Computed values

* HfZrMoZn (space group F-43m, no. 216), (110)-oriented surface, 9.3 Å thick film: r2SCAN+SOC mean density of states in a window of roughly ±0.2 eV centred on EF 0.854 states/eV per atom
* IrZn8 (space group I4/mmm, no. 139), (100)-oriented surface, 4.1 Å thick film: HISS mean density of states in a window of roughly ±0.2 eV centred on EF 0.297 states/eV per atom
* Mg6PtAg2 (space group P-3m1, no. 164), (10-11)-oriented surface, 14.7 Å thick film: WC mean density of states in a window of roughly ±0.2 eV centred on EF 0.397 states/eV per atom
* MnRu2As (space group Fm-3m, no. 225), (110)-oriented surface, 8.4 Å thick film: GGA-PBEsol mean density of states in a window of roughly ±0.2 eV centred on EF 0.550 states/eV per atom, spin polarisation near the Fermi level 30.58 %, largest atomic spin magnetic moment 3.733 μB
* IrRhNi2 (space group I-4m2, no. 119): HSE06 mean density of states in a window of roughly ±0.2 eV centred on EF 0.775 states/eV per atom, avg. Fermi velocity vF 4.235 10⁵ m/s
* ScAlGe (space group P4/nmm, no. 129), (100)-oriented surface, 7.7 Å thick film: HSE06 mean density of states in a window of roughly ±0.2 eV centred on EF 0.450 states/eV per atom
* Gd2CoAl4Ge2 (space group I4/mmm, no. 139): HSE06 mean density of states in a window of roughly ±0.2 eV centred on EF 0.199 states/eV per atom, spin polarisation near the Fermi level -3.22 %, largest atomic spin magnetic moment 7.111 μB
* ordered Ta3W0.5Mo0.5 (space group I4/mmm, no. 139), (100)-oriented surface, 11.4 Å thick film: GGA-PBEsol (remark: doubtful) mean density of states in a window of roughly ±0.2 eV centred on EF 0.932 states/eV per atom
* BaCu2Al, (10-10) film, thickness: approx. 7 Å, indexing: ordered cell: LDA mean density of states in a window of roughly ±0.2 eV centred on EF 0.536 states/eV per atom
* W2Mo (space group Cmcm, no. 63), (001)-oriented surface, 11.1 Å thick film: vdW-DF2 (remark: doubtful) mean density of states in a window of roughly ±0.2 eV centred on EF 0.751 states/eV per atom
* Rh2B (space group Pnma), (010) surface, 5.7 Å film: GGA-PBEsol mean density of states in a window of roughly ±0.2 eV centred on EF 1.157 states/eV per atom
* Nb2CSe2 (space group R-3m, no. 166), sheet, 2L: LDA (VWN) mean density of states in a window of roughly ±0.2 eV centred on EF 0.237 states/eV per atom
* VTe4 (space group P4/nbm, no. 125), sheet, 2L: TM mean density of states in a window of roughly ±0.2 eV centred on EF 0.163 states/eV per atom, spin polarisation near the Fermi level 26.41 %, largest atomic spin magnetic moment 1.405 μB
* Pd3Ni (space group P63/mmc): LDA mean density of states in a window of roughly ±0.2 eV centred on EF 2.072 states/eV per atom, spin polarisation near the Fermi level -59.43 %, largest atomic spin magnetic moment 0.848 μB
* Sc5Bi4Se, (001) film, thickness: approx. 15 Å, indexing: ordered cell: GGA-PBEsol mean density of states in a window of roughly ±0.2 eV centred on EF 0.310 states/eV per atom
* MgY2Ag (space group P4/mmm), (110) surface, 7.8 Å film: HSE06 mean density of states in a window of roughly ±0.2 eV centred on EF 0.957 states/eV per atom
* CaPd2InGa, (100) film, about 9 Å thick (on the ordered crystal's own axes): GGA-PBEsol mean density of states in a window of roughly ±0.2 eV centred on EF 0.499 states/eV per atom
* YNi4GaAl2 (space group R-3m, no. 166), (10-10)-oriented surface, 3.5 Å thick film: GGA-PBEsol mean density of states in a window of roughly ±0.2 eV centred on EF 0.719 states/eV per atom
* GdPt2Ge2 (space group P4/nmm, no. 129), (100)-oriented surface, 8.5 Å thick film: GGA-PBEsol mean density of states in a window of roughly ±0.2 eV centred on EF 0.573 states/eV per atom, spin polarisation near the Fermi level -28.60 %, largest atomic spin magnetic moment 6.952 μB
* LaNi4Si2 (space group I4/mcm, no. 140), (101)-oriented surface, 7.7 Å thick film: LDA mean density of states in a window of roughly ±0.2 eV centred on EF 0.735 states/eV per atom
* SrMgPd4Sn2 (space group R-3m, no. 166), (11-20)-oriented surface, 6.8 Å thick film: GGA-PBEsol (remark: doubtful) mean density of states in a window of roughly ±0.2 eV centred on EF 0.459 states/eV per atom
* BaRh2Zn (space group R-3m, no. 166), (11-20)-oriented surface, 6.6 Å thick film: r²SCAN mean density of states in a window of roughly ±0.2 eV centred on EF 0.854 states/eV per atom
* Ta5Pt (space group Cmmm, no. 65), (010)-oriented surface, 20.2 Å thick film: r2SCAN+D3(BJ)-ATM mean density of states in a window of roughly ±0.2 eV centred on EF 0.880 states/eV per atom
* Pt5Cu6Zn (space group Immm), (001) surface, 11.4 Å film: r2SCAN+D3(BJ)+SOC mean density of states in a window of roughly ±0.2 eV centred on EF 0.568 states/eV per atom